α-cristobalite SiO2(101) with 4.9 single silanols per nm², band of the bend of OH bonded to Si (3 modes per cell) at the reacting site after the step O-H* + Mo(NMe2)4 → O-Mo(NMe2)3* + HNMe2, 1.6 nm² cell by DFT-PBEsol (remark: not checked against measurements; the product may have lower forms) → infrared band strength per cell for out-of-plane polarisation 38 km/mol